Na2FeH4 [I4/mmm] / PBEsol+SOC (remark: doubtful) / maximum local spin moment 1.128 Bohr magnetons
rhombohedral Ca2PtNi3 [R-3m] / r²SCAN / elastic modulus C33 194.2 GPa / elastic modulus C44 50.80 GPa / Poisson's ratio νH in the Hill approximation 0.308 / longitudinal wave velocity of the polycrystalline aggregate 4.816 km s⁻¹ / vt (polycrystal) 2.535 km s⁻¹ / Debye temperature derived from elastic moduli 335.5 K
Ag2CdSiS2Se2 [C2], +1.6% biaxial strain in the (001) plane, other dimensions held / HSE06 / calculated smallest direct gap 1.840 eV / median optical transition energy 6.431 eV
Tl2SnCl6 [Fm-3m] / HSE06 / calculated smallest direct gap 3.759 eV
Cd2SeTe [P4/nmm], +3% uniaxial strain along [100], other dimensions held / LDA / D(E) averaged from about 0.2 eV below to about 0.2 eV above EF 0.435 states/eV per atom
Mg6BiSbN [F-43m], +2% biaxial strain in the (001) plane / LAK / calculated VBM–CBM gap 0.00 eV
cubic NaSrCoH6 [F-43m] / optB88-vdW / average volume per atom 10.5 Å3/atom
Mg4Hg2STe5 [P3m1], at 1 GPa / TM / average volume per atom 24.7 Å3/atom
rhombohedral FeCu2Al4 [R3m], R3m chemical order, 75% hetero-pairs / PET-OMat-S (machine-learned potential) / bulk modulus B0 110 GPa
orthorhombic C6H11NO2 [Pna21], 8 GPa / r2SCAN+D3(BJ) / unit cell dimension a 10.21 Å / lattice parameter b 5.729 Å / unit-cell parameter c 8.616 Å / mass per unit volume 1.702 g/cc / mean nearest-neighbour distance 1.104 Å / min. O–1NN distance 1.251 Å
SiC2N4 [Pn-3m], +3% biaxial strain in the (001) plane, other dimensions held / PBEsol / strain energy Es 22.54 meV/atom / average in-plane stress (tensile positive) 5.843 GPa
monoclinic CsBe2I5 [C2] / SCAN / average electron effective mass 0.48 m0
orthorhombic ordered SrMn2Si1.5Ge0.5 [Amm2] / SevenNet-0 (machine-learned potential) / average volume per atom 18.1 Å3/atom
CuGe4Se5 [Immm] / r²SCAN / mass per unit volume 6.008 g/cc / mean nearest-neighbour distance 2.716 Å / unit cell dimension a 3.884 Å / lattice parameter b 5.470 Å / unit-cell parameter c 19.49 Å / ⟨dNN⟩ (Cu site, 6-fold coordination) 2.695 Å
trigonal NaCrSe2 [P-3m1], 1.5 GPa / DSH / maximum local spin moment 3.166 Bohr magnetons [expt.: NaCrSe2 (R-3m) at ambient pressure: ordered moment 2.3 μB (for Cr, neutron diffraction)]
tetragonal AgAlSnSe4 [I-4] / HSE06 / calculated smallest direct gap 2.180 eV